DFT results

Hf2S3Se (space group P3m1), Cl substituting for S (site 3 of 3), 1 in 12 | r2SCAN+D3(BJ) (remark: doubtful: the moment doesn't fit the electron count, so bands are partly filled on this k-mesh) | net spin magnetic moment per cell: 0.548 μ_B | maximum atom-resolved spin moment: 0.067 μ_B
C3Si (space group P3m1, trigonal), In replacing Si (In_Si), substitution level 1/9 | r2SCAN | a: 2.839 Å | c-axis length: 4.789 Å | ⟨d⟩ from the doped site to its 4 NNs: 2.035 Å | per-atom volume change ΔV/V0: 3.083 %
(001) cubic PdSe2 surface, thickness t = 6.2 Å | PBE | average DOS within approximately ±0.2 eV of the Fermi level: 0.245 states/eV per atom
(11-20) CoCuAl3 surface (space group P3m1, trigonal), thickness t = 4.0 Å | LDA | workfunction: 4.7 eV
(11-20) ferroelectric LiTaO3 surface (space group R3c, rhombohedral), thickness t = 7.7 Å | PBEsol | E_vac − E_CBM: 4.0 eV
W2Mo2Se6TeS (space group P3m1) | PBE+D3(BJ) | D_calc: 8.261 g/cm³ | ⟨dNN⟩: 2.528 Å | a: 3.287 Å | c-axis length: 25.62 Å | average distance from Te to its 3 nearest neighbors: 2.696 Å | average distance from S to its 3 nearest neighbors: 2.424 Å
TaNb3Sb4 (space group Pmm2), neutral Sb-on-Ta antisite, 32-atom cell, from the pure elements | PBE | formation energy: 2.4 eV
(110) YSc2N3 surface (space group I4/mmm, tetragonal), thickness t = 4.6 Å | RPBE (remark: doubtful: it includes the strain energy of another functional's geometry) | surface energy σ: 0.9 J/m²
(010) Zn4S3Se surface (space group Cm, monoclinic), thickness t = 3.9 Å | MACE-MPA-0 (machine-learned potential) | surface energy σ: 0.3 J/m²
Cs4Sn3PbI12 (space group Im-3m) | PET-MAD-S 1.6 (machine-learned potential) | heat of formation: -1.2 eV/atom
ZrWC2 (space group P-6m2) | r2SCAN+SOC | average DOS within approximately ±0.2 eV of the Fermi level: 0.146 states/eV per atom
hexagonal ReB2 (space group P6_3/mmc, hexagonal), Al replacing B (Al_B), substitution level 1/16 | PBEsol | a: 2.935 Å | c-axis length: 7.572 Å | ⟨d⟩ from the doped site to its 3 NNs: 2.029 Å | per-atom volume change ΔV/V0: 4.243 %
Au3CuSn4 (space group P-3m1, trigonal), In replacing Sn (In_Sn) (next to 3 Au and 3 Cu), substitution level 1/16 | r2SCAN | average DOS within approximately ±0.4 eV of the Fermi level: 0.290 states/eV per atom
Zr4MnAl7 (space group Amm2, orthorhombic) | LDA | average DOS within approximately ±0.4 eV of the Fermi level: 0.736 states/eV per atom | spin polarisation in the vicinity of the Fermi level: -0.01 % | maximum atom-resolved spin moment: 2.115 μ_B
(010) ZnSnPAs surface (space group Cc, monoclinic), thickness t = 12.3 Å | PBE | theoretical lowest direct bandgap: 0.719 eV
Na4SiO4 (space group P-1, triclinic), neutral Na vacancy (V_Na) (site 1 of 4), supercell size: 36 atoms | PBE+D3 | net spin magnetic moment per cell: 1 μ_B | maximum atom-resolved spin moment: 0.085 μ_B
(11-20) ScAlO3 surface (space group R3c, rhombohedral), thickness t = 7.6 Å | PBEsol | E_vac − E_CBM: 2.9 eV
Ga4Se2STe3 (space group Cm) | LDA (remark: doubtful: it includes the strain energy of another functional's geometry) | heat of formation: -0.3 eV/atom
Ga3Al3AsP5 (space group Cm) | AM05 | orientationally averaged effective hole mass (harmonic average): 0.268 m0
BiSbSn2O7 (space group Imma, orthorhombic) | PBE | average distance from Sb to its 8 nearest neighbors: 2.517 Å
YTeCl (space group P63mc) | r2SCAN | volume: 33 A^3/atom
ZnCdHg2S3Se (space group Pmm2, orthorhombic) | r2SCAN | polycrystalline transverse sound velocity: 1.691 km s⁻¹ | Debye temperature (elastic): 194.2 K
(110) YScInN3 surface (space group I4mm, tetragonal), thickness t = 7.0 Å | LDA | E_vac − E_CBM: 3.2 eV
(11-20) ZrNbC2 surface (space group R-3m, rhombohedral), thickness t = 4.8 Å | PBE | workfunction: 3.7 eV